PBEsol on r2SCAN+rVV10 geometries run on a free-standing (101) film of 12 cation layers cut from polar orthorhombic (Pca21) Hf0.5Zr0.5O2, polar axis c, Hf and Zr in alternate planes, 1×2 cell, with 1 × (O²⁻ added on the positive face and O²⁻ taken off on the negative face) per 74 Å² cell (remark: not checked against measurements) finished: vacuum level of the positively polarized surface relative to the negatively polarized surface = 0.58 eV